Computed values

HSE06 run on RhPt3 [Pm-3m], (111) surface, 4.5 Å film finished: WF = 5.6 eV
PBEsol run on Y5Te, (110) surface slab, approximately 13 Å thick, with Sc on the outermost Y sites finished: WF = 3.0 eV
WC run on tetragonal V4W3Cr(110) slab [P4/mmm, No. 123], film 4.3 angstroms in thickness finished: WF = 4.4 eV
TM run on rhombohedral RuIr3(11-20) slab [R-3m, No. 166], film 5.4 angstroms in thickness finished: WF = 4.9 eV
MGGAC run on RuCuZn2, (110) film, about 8 Å thick, with Ag for the outermost Cu finished: WF = 4.7 eV
PBEsol+SOC run on trigonal V4Au2CN(10-10) slab [P-3m1, No. 164], film 5.0 angstroms in thickness finished: WF = 3.9 eV
HSE06 run on rhombohedral IrRhCoNi(11-20) slab [R3m, No. 160], film 6.6 angstroms in thickness (remark: doubtful) finished: WF = 4.5 eV
r2SCAN run on monoclinic Ca2Pd2In3(001) slab [C2/m, No. 12], film 13.6 angstroms in thickness finished: WF = 4.0 eV
PBEsol run on hexagonal Pt2Te(11-20) slab [P63/mmc, No. 194], film 7.8 angstroms in thickness finished: WF = 5.0 eV
PBEsol+SOC run on rhombohedral YCo2Zn(11-20) slab [R3m, No. 160], film 4.0 angstroms in thickness finished: WF = 4.3 eV
rMS-RPBEl run on monoclinic Ti2TaMo6(010) slab [C2/m, No. 12], film 13.2 angstroms in thickness finished: WF = 4.6 eV
r2SCAN run on tetragonal HfTaAg(110) slab [P4/nmm, No. 129], film 14.4 angstroms in thickness finished: WF = 4.4 eV
TASK run on KNa2P, (110) film, about 8 Å thick (on the ordered crystal's own axes), with In for the outermost Na finished: WF = 1.4 eV
r2SCAN run on tetragonal BaAg3Sn(100) slab [I4mm, No. 107], film 7.4 angstroms in thickness finished: WF = 3.6 eV
PBEsol run on Ti3Sn [I4/mmm], (100) surface, 6.0 Å film finished: WF = 4.1 eV
r2SCAN run on tetragonal Ir3Rh2(110) slab [I4/mmm, No. 139], film 5.7 angstroms in thickness finished: WF = 5.2 eV